First-principles data

- Ge2 Si3 Sn1 (I-4m2, no. 119): SevenNet-0 (machine-learned potential) shear modulus (Hill average) 22.56 GPa, Young's modulus (Hill average) 60.32 GPa, elastic constant C11 95.31 GPa, elastic constant C12 40.24 GPa, elastic constant C13 47.27 GPa, elastic constant C33 95.83 GPa
- BaFePdP2 (F222), on the lattice of BaFeNiP2: MACE-MPA-0 (machine-learned potential) shear modulus (Hill average) 43.22 GPa, Young's modulus (Hill average) 113.6 GPa, Poisson's ratio (Hill average) 0.314, longitudinal speed of sound in a polycrystal 4.933 km/s, transverse speed of sound in a polycrystal 2.567 km/s, elastic Debye temperature 324.5 K
- CuNi2IO6 (R3): PET-OMat-S (machine-learned potential) shear modulus (Hill average) 35.28 GPa, Young's modulus (Hill average) 97.67 GPa, elastic constant C11 225.2 GPa, elastic constant C12 118.3 GPa, elastic constant C13 94.52 GPa, elastic constant C33 206.3 GPa
- Ba2 La2 O12 W2 Zn1 (R-3, no. 148): CHGNet 0.3.0 (machine-learned potential) shear modulus (Hill average) 33.94 GPa, Young's modulus (Hill average) 90.00 GPa, elastic constant C11 147.4 GPa, elastic constant C12 76.79 GPa, elastic constant C13 55.68 GPa, elastic constant C33 115.9 GPa
- Hf1 Nb1 Ta1 (P3m1, no. 156): MACE-MPA-0 (machine-learned potential) shear modulus (Hill average) 29.84 GPa, Young's modulus (Hill average) 83.59 GPa, elastic constant C11 176.3 GPa, elastic constant C12 127.8 GPa, elastic constant C13 114.7 GPa, elastic constant C33 197.1 GPa
- Mo2 Nb1 O8 V1 (P2/m, no. 10): PET-MAD-S 1.6 (machine-learned potential) shear modulus (Hill average) 114.3 GPa, Young's modulus (Hill average) 294.8 GPa, Poisson's ratio (Hill average) 0.290, longitudinal speed of sound in a polycrystal 8.070 km/s, transverse speed of sound in a polycrystal 4.389 km/s, elastic Debye temperature 659.2 K
- Al5 As4 Bi3 Ga2 (R3m, no. 160): PBEsol shear modulus (Hill average) 28.08 GPa, Young's modulus (Hill average) 71.99 GPa, elastic constant C11 96.28 GPa, elastic constant C12 37.35 GPa, elastic constant C13 30.10 GPa, elastic constant C33 107.9 GPa
- Al4 As6 B1 Ga1 (P3m1, no. 156): PET-OMAD-S (machine-learned potential) shear modulus (Hill average) 39.30 GPa, Young's modulus (Hill average) 99.97 GPa, elastic constant C11 127.4 GPa, elastic constant C12 46.98 GPa, elastic constant C13 38.81 GPa, elastic constant C33 153.9 GPa